Simulation summary

The point defect As_Si in Pt3Si (C2/m, no. 12) (1 in 8) was studied in MACE-MPA-0 (machine-learned potential), where its energy of substitution equals 1.66 eV. Within BLYP+D3, the (1 0 0) face of ordered CdS0.5Te0.5 (Pmn21, no. 31) (8.7 Å film) is found to have a conduction band minimum below the vacuum level of 3.62 eV. The (11-20) surface of CdHgSeTe (R3m) (8.9 Å film) was studied in HSEsol, where its conduction band minimum below the vacuum level equals 4.30 eV. Within r²SCAN+rVV10, the (1 1 0) face of ZnCrTi2 (P4/mmm, no. 123) (10.8 Å film) is found to have a surface energy of 2.54 J/m2.